r2SCAN gives cubic K2SrOsO6 in Fm-3m a conduction-band effective mass of 0.88 m0. PBEsol gives KNa4CuO2Se in P4/mmm a conduction-band effective mass of 0.57 m0.